Calculated properties

With LDA, we obtain for the hexagonal Ca₃SeC₃ (11-20) surface [P-6m2] (d_slab = 10.1 Å) a conduction band minimum below the vacuum level of 2.99 eV.